Computed values

We ran r2SCAN on strontium pyroniobate [#12] and found that its isotropic aggregate V_S is 2.344 km/s and its elastic Debye temperature θ_D is 301.0 K.

When lead selenide (Pb3Se4) [#12] is calculated with r2SCAN, the DOS near E_F (about ±0.2 eV) is 0.514 states/eV per atom.

When intermetallic Nb4W [#87] is calculated with PET-OMat-S (machine-learned potential), the volume is 17.8 Å³ per atom.

When intermetallic CoNiAl6 [#160] is calculated with PBEsol, the magnetization M is 0.15 μB per atom.

When Li2BrI [#123] is calculated with PBEsol (remark: doubtful), the lowest zone-centre optic mode frequency (negative when imaginary) is -37.57 cm⁻¹.

When intermetallic La2Rh2PdSn3 [#38] is calculated with r2SCAN, the maximum distance from La to its first-shell neighbors is 3.601 Å.

We ran PBEsol on YAu2Al [Fm-3m] and found that its density ρ is 11.05 g/cm^3, its mean NN distance is 2.919 Å, its unit-cell edge length a is 6.741 Å and its average of the 8 shortest interatomic distances from the Y site is 2.919 Å.

We ran HSE06 on Bi2SbS2 [C2/m] (+4.5% biaxial strain in the (001) plane) and found that its unit-cell edge length a is 12.16 Å, its cell length b is 4.365 Å, its c is 12.66 Å, its density ρ is 6.625 g/cm^3, its mean NN distance is 2.614 Å and its shortest Sb–neighbor distance in the first coordination shell is 2.830 Å.

We ran PET-OMat-S (machine-learned potential) on In4B3P6Sb [#160] and found that its K_0 is 73 GPa.

When Ga4AlBP6 [#156] is calculated with r²SCAN0, the calculated minimum direct band gap is 2.419 eV.

When intermetallic SrPdNiGa5 [#44] is calculated with PBEsol, the formation energy from the elements is -0.53 eV per atom.

We ran MACE-MPA-0 (machine-learned potential) on scandium oxide (Sc3O) [#182] (remark: without LO-TO splitting) and found that its highest optical phonon frequency at Γ is 358 cm⁻¹.

We ran HSE06 on lutetium iron silicide (LuFeSi) [#62] and found that its volume is 15.7 Å³ per atom.

When sulphur [#221] is calculated with LDA, the K_0 is 102 GPa. Experiment gives S (Fddd) a bulk modulus of 7.61 GPa (298 K).

We ran MS1 on intermetallic Hf6CrSn2 [#189] and found that its reflectance at 589 nm is 52.10 %, its index of refraction n for 589 nm light is 3.404, its imaginary refractive index (589 nm) is 3.005, its index of refraction n for 193 nm light is 1.765 and its imaginary refractive index (193 nm) is 2.160.

We ran MS-B86bl on HfTi3MoS10 [P3m1] (on the lattice of HfTi3MoSe10) and found that its DOS near E_F (about ±0.4 eV) is 0.305 states/eV per atom.

When Pb3Cl4Br2 [#164] is calculated with LDA, the K_0 is 53 GPa.

When intermetallic Ti3Ni13 [#187] is calculated with MACE-MPA-0 (machine-learned potential), the volume is 11.6 Å³ per atom.

We ran PBEsol on Hf4C2AsSe [#187] ((0001) plane strained biaxially by -2.25%) and found that its DOS near E_F (about ±0.2 eV) is 0.287 states/eV per atom, its strain energy E_s is 16.09 meV atom⁻¹ and its average in-plane normal stress (+ tensile, − compressive) is -7.359 GPa.

When Lu2AsTe [#156] is calculated with PET-OMAD-S (machine-learned potential), the volume is 24.9 Å³ per atom.

We ran rVV10 on intermetallic Fe3Co3Pt4 [#156] (remark: doubtful: it includes the strain energy of another functional's geometry) and found that its formation energy from the elements is 0.06 eV per atom.

When manganese aluminum indium nitride (Mn2AlInN) [#123] is calculated with PBEsol, the density ρ is 6.941 g/cm^3, the mean NN distance is 2.143 Å, the unit-cell edge length a is 4.060 Å, the c is 3.856 Å and the average of the 2 shortest interatomic distances from the Al site is 1.928 Å.

We ran PET-OMat-S (machine-learned potential) on Ti3Pd4 [I4/mmm] (remark: without LO-TO splitting) and found that its highest optical phonon frequency at Γ is 246 cm⁻¹.

We ran SevenNet-0 (machine-learned potential) on intermetallic Ti4CoAu [#123] and found that its G_VRH is 29.42 GPa, its Hill Young's modulus E_H is 82.95 GPa, its elastic constant C11 is 184.2 GPa, its elastic constant C12 is 131.3 GPa, its elastic constant C13 is 143.0 GPa and its elastic constant C33 is 177.2 GPa.

When Sc2AlBN4 [#187] is calculated with r2SCAN, the density ρ is 3.412 g/cm^3, the mean NN distance is 1.991 Å, the unit-cell edge length a is 3.448 Å, the c is 8.686 Å and the average of the 5 shortest interatomic distances from the Sc site is 2.063 Å.

We ran LDA on VPt2Se6 [P-3m1] and found that its DOS near E_F (about ±0.2 eV) is 0.362 states/eV per atom, its DOS spin polarization near E_F is 72.98 % and its largest local spin magnetic moment μ_spin is 1.423 Bohr magnetons.

When CaIrPb2 [Cmcm] (+2% biaxial strain in the (001) plane) is calculated with PBEsol, the volume is 24.1 Å³ per atom.

We ran LDA on CaAs [P-62m] and found that its DOS near E_F (about ±0.4 eV) is 0.147 states/eV per atom.

When intermetallic Mg2LaRh [#63] is calculated with PET-MAD-S 1.6 (machine-learned potential), the lowest zone-centre optic mode frequency (negative when imaginary) is 62.29 cm⁻¹.

We ran r2SCAN on vanadium dioxide [#63] and found that its calculated VBM–CBM gap is 0.00 eV. In the lab, VO2 (phase not stated) shows a band gap of 0.67 eV (semiconducting state, below transition).

When In6As5Sb [#156] is calculated with r2SCAN, the G_VRH is 26.34 GPa, the Hill Young's modulus E_H is 68.05 GPa, the elastic constant C11 is 94.12 GPa, the elastic constant C12 is 38.07 GPa, the elastic constant C13 is 30.49 GPa and the elastic constant C33 is 103.6 GPa.

We ran MACE-MPA-0+D3(BJ) (machine-learned potential) on Sb4S3Se2Te [#156] (ε_[1-100] = -1.5%, uniaxial) and found that its strain energy E_s is 0.699 meV atom⁻¹ and its uniaxial stress σ (positive in tension) is -0.562 GPa.